Q: What does DFT-r2SCAN give for Ca2TiRuO6 (P2_1/c)?
A: The bulk modulus is 193 GPa.

Task: estimate the DFT-r2SCAN result for a neutral N vacancy in HfZrN (Pmn21).
Answer: change of the net moment by a vacancy 0.00 μB

Task: estimate the r2SCAN+rVV10 result for Li2Ag5Cd5 (P3m1) (remark: 49% if the elements aren't told apart).
Answer: share of the equilibrium shape on its main form of face 27 %

Task: estimate the DFT-r2SCAN result for Cu10Hg3Zn2Sn5S20 (C2).
Answer: volume 20.7 Å³/atom

Task: estimate the DFT-r2SCAN result for Mn6CuGeN2 (P4/mmm) (remark: the magnetic order is undecided).
Answer: largest atomic moment 3.24 μB, magnetisation 0.01 T, size of the spin polarisation at Fermi level 17 % and lead of parallel spins over the best other order -64 meV per magnetic atom

Q: What does DFT-HSE06 give for Li2CdZnP2 (R3m)?
A: The calculated least direct gap is 1.81 eV and the calculated band gap with spin-orbit coupling is 1.79 eV.

Task: estimate the DFT-r2SCAN result for the (010) facet of ScGe (Pnma).
Answer: surface energy 1.20 J/m2

Q: What does DFT-r2SCAN give for Co5Al6 (Immm) (remark: the magnetic order is undecided)?
A: The largest atomic moment is 0.52 μB, the magnetisation is 0.00 T, the size of the spin polarisation at Fermi level is 0.00 % and the lead of parallel spins over the best other order is -3 meV per magnetic atom.

Q: What does DFT-r2SCAN give for Ag2HgGeS4 (Pna2_1)?
A: The bulk modulus is 57 GPa.

Task: estimate the DFT-r2SCAN result for TaGe2 (P6_222).
Answer: elongation of the equilibrium shape 1.12, flatness of the equilibrium shape 1, share of the equilibrium shape on its main form of face 48 %, mean surface energy of the equilibrium shape 1.49 J/m², formation energy of a 5 nm particle -0.010 eV per atom and sphericity of the equilibrium shape 0.96

Task: estimate the r2SCAN+rVV10 result for Ta7S12 (C2/m).
Answer: energy of formation -1.24 eV/atom

Q: What does DFT-r2SCAN give for the (001) facet of LiNdGeO4 (Pbcn)?
A: The surface energy is 1.00 J/m2.

Task: estimate the RPBE result for the (001) surface of Pt9Zn2Sb (P4/mmm) (remark: on (001), nearest to Pt).
Answer: barrier to splitting gaseous H2 in RPBE 0.09 eV and transition-state energy for splitting H2 in RPBE 0.09 eV

Q: What does r2SCAN+rVV10 give for TbZnGe (P6_3/mmc)?
A: The elongation of the equilibrium shape is 1, the flatness of the equilibrium shape is 1.051, the mean surface energy of the equilibrium shape is 1.48 J/m², the formation energy of a 5 nm particle is -0.575 eV per atom and the sphericity of the equilibrium shape is 0.94.

Q: What does an optimally tuned hybrid (PBE-based) give for WN2 (P6_422)?
A: The tuned share of exact exchange at short range is 13.8 % and the spread of the Wannier function that it's tuned on is 1.92 Å².

Task: estimate the DFT-r2SCAN result for Ru3Sn (P4/mmm).
Answer: calculated band gap 0.00 eV

Q: What does DFT-r2SCAN give for the (10-11) facet of GdPtSn (P-62m)?
A: The surface energy is 1.22 J/m2.

Q: What does DFT-PBEsol give for the (105) facet of Pd3Pt2 (I4/mmm)?
A: The work function is 5.55 eV.

Q: What does DFT-r2SCAN give for MgCu3Au4 (I4/mmm)?
A: The net moment is 0.00 μB/atom.

Task: estimate the r2SCAN+rVV10 result for In2GeS (I-42d).
Answer: density 5.07 g/cm³, energy above competing phases 33 meV/atom and cohesive energy 3.43 eV/atom

Task: estimate the r2SCAN+rVV10 result for the (100) surface of Ga2AlN3 (Cmc21).
Answer: ionization energy 6.19 eV

Q: What does RPBE give for the (0001) facet of mu-Mo6Fe7?
A: The adsorption energy of H by RPBE is -0.72 eV.

Task: estimate the DFT-r2SCAN result for CaMg2Pt (Cmcm).
Answer: energy of formation -0.68 eV/atom

Q: What does DFT-r2SCAN give for Ca2La2MgTi3O12 (P1)?
A: The volume is 11.7 Å³/atom.

Task: estimate the DD-r2SCANH with spin-orbit coupling result for melilite-type Ca2ZnGe2O7.
Answer: calculated band gap 6.61 eV

Q: What does r2SCAN+U+rVV10, without spin-orbit coupling, over all directions give for NbMoO4 (Cmmm)?
A: The mean electron mass is 0.80 m_e.

Task: estimate the DFT-r2SCAN result for Ba2Sn (Pnma).
Answer: bulk modulus 22 GPa

Task: estimate the r2SCAN+rVV10 result for the (010) facet of K2Sn2S3 (P2_1/c).
Answer: surface energy 0.32 J/m2

Task: estimate the DFT-r2SCAN result for Zr3Zn (I4/mmm).
Answer: density 6.85 g/cm³, energy above competing phases 45 meV/atom, cohesive energy 4.75 eV/atom and states at Fermi level 0.53 per eV per atom

Task: estimate the DFT-HSE06 result for Ag2GaAlO4 (P-3m1) (remark: the crystal is unstable).
Answer: energy to give off O2 0.61 eV per molecule

Q: What does DFT-r2SCAN give for TiCrAs2 (P-3m1)?
A: The volume is 17.1 Å³/atom.

Task: estimate the r2SCAN+rVV10 result for InSn16(BF4)7F28 (Cm).
Answer: density 4.29 g/cm³, energy above competing phases 18 meV/atom and cohesive energy 4.60 eV/atom